Q: What does PBEsol give for a neutral Ga-on-Sb antisite (site 1 of 4) in GaAl5Sb6 [Pmm2] (48-atom cell, from the pure elements) (remark: doubtful)?
A: The formation energy is 1.78 eV.

Task: estimate the PBEsol result for a neutral V-on-Ti antisite in TiVFeCo [F-43m] (32-atom cell, from the pure elements).
Answer: formation energy 0.64 eV

Task: estimate the LDA result for a neutral N interstitial in ordered Ba0.5Ca0.5IrN [P-4m2] (24-atom cell, from the pure elements) (remark: doubtful: it includes the strain energy of another functional's geometry).
Answer: formation energy 0.03 eV

Task: estimate the PBEsol result for the neutral Au vacancy (site 1 of 3) in PtAu3 [Pmm2] (32-atom cell, Pt-rich).
Answer: formation energy 0.59 eV

Q: What does HSE06 give for the neutral Mg vacancy (site 2 of 2) in Mg7TiH16 [Fm-3m] (24-atom cell, from the pure elements) (remark: doubtful: it includes the strain energy of another functional's geometry)?
A: The formation energy is 2.16 eV.

Q: What does optPBE-vdW give for neutral O in an interstitial position in Sc2In2S [R-3m] (35-atom cell, from the pure elements) (remark: doubtful: it includes the strain energy of another functional's geometry)?
A: The formation energy is -3.92 eV.

Task: estimate the MS0 result for the neutral Ba vacancy (9-fold site) in Ba3LaFe2O9 [P-3m1] (30-atom cell, from the pure elements) (remark: doubtful: it includes the strain energy of another functional's geometry).
Answer: formation energy 7.05 eV

Task: estimate the SevenNet-l3i5 (machine-learned potential) result for a neutral O interstitial in Ti2SiAs3 [P-4m2] (24-atom cell, from the pure elements).
Answer: formation energy -1.85 eV

Q: What does MS-B86bl give for a neutral F interstitial in CdFe2O4 [I41/amd] (28-atom cell, from the pure elements) (remark: doubtful: it includes the strain energy of another functional's geometry)?
A: The formation energy is -0.24 eV.

Task: estimate the PBEsol result for the neutral Ta vacancy (site 1 of 2) in ZrTa2C3 [C2/c] (36-atom cell, from the pure elements).
Answer: formation energy 5.75 eV

Task: estimate the PBEsol result for a neutral La interstitial in La3Ag3In [P-1] (28-atom cell, from the pure elements).
Answer: formation energy 0.50 eV

Task: estimate the LDA result for a neutral Ge vacancy (site 3 of 3) in Sn4Ge4SSe7 [Pm] (32-atom cell, from the pure elements).
Answer: formation energy 1.33 eV

Q: What does SevenNet-l3i5 (machine-learned potential) give for a neutral Ca-on-Pd antisite in Ca2Pd6Sn [P-3] (27-atom cell, from the pure elements)?
A: The formation energy is -0.15 eV.

Task: estimate the HSE06 result for the neutral La vacancy (next to 2 Po and 4 Te) in La4PoTe3 [Pm-3m] (32-atom cell, from the pure elements) (remark: doubtful: it includes the strain energy of another functional's geometry).
Answer: formation energy 1.30 eV

Q: What does LDA give for the neutral Al vacancy in RuCo2NiAl4 [P4/mmm] (32-atom cell, from the pure elements) (remark: doubtful: it includes the strain energy of another functional's geometry)?
A: The formation energy is 3.88 eV.

Q: What does HSE06 give for the neutral Al vacancy in Ga2Al3BN6 [R3] (48-atom cell, from the pure elements)?
A: The formation energy is 9.25 eV.

Task: estimate the r2SCAN result for a neutral Ca interstitial in Ca3Mg3In8 [C2/m] (28-atom cell, from the pure elements).
Answer: formation energy 1.69 eV

Q: What does LDA give for a neutral S-on-Pt antisite (next to 3 S, 1 Se and 2 Te) in ordered PtSSe0.5Te0.5 [Cm] (36-atom cell, from the pure elements) (remark: doubtful: it includes the strain energy of another functional's geometry)?
A: The formation energy is 1.69 eV.

Q: What does r2SCAN give for a neutral Zr vacancy in Zr2AgAl2 [P4/mbm] (40-atom cell, from the pure elements)?
A: The formation energy is 3.20 eV.

Q: What does SG4 give for a neutral Mg-on-Rh antisite (site 4 of 4) in Mg3LaRh8 [Cm] (36-atom cell, from the pure elements) (remark: doubtful: it includes the strain energy of another functional's geometry)?
A: The formation energy is -0.36 eV.

Q: What does PET-OMAD-S (machine-learned potential) give for the neutral Sc vacancy (8-fold site) in Mg5Sc3 [Cmmm] (32-atom cell, Mg-rich)?
A: The formation energy is 0.88 eV.

Q: What does r²SCAN-L give for neutral B in an interstitial position in HfMoN2 [P-6m2] (32-atom cell, from the pure elements) (remark: doubtful: it includes the strain energy of another functional's geometry)?
A: The formation energy is 1.17 eV.

Q: What does WC give for a neutral Y interstitial in CaLa9Y2 [P4/mmm] (24-atom cell, from the pure elements) (remark: doubtful: it includes the strain energy of another functional's geometry)?
A: The formation energy is 1.53 eV.

Task: estimate the rVV10 result for the neutral Ge vacancy (site 3 of 6) in ordered Sn0.25Ge0.75Se0.875Te0.125 [Pm] (32-atom cell, from the pure elements) (remark: doubtful: the cells may differ in a second way, such as a distortion that only some of them made, so their differences needn't come from the stated change).
Answer: formation energy 1.15 eV